DD-PBE0 on HSE06 geometries run on monoclinic HfO2, (Ti_{Hf}–Y_{Hf}) defect complex, charge 0, spin 1/2, about C1 symmetry, nucleus: Y with 7 O at 2.15 to 2.46 Å, part of the defect, 4.54 Å from the atom with the most spin (remark: a lower, rearranged state exists) finished: ∫(ρ↑ − ρ↓) dV over the atom's Voronoi cell = 0.006 electrons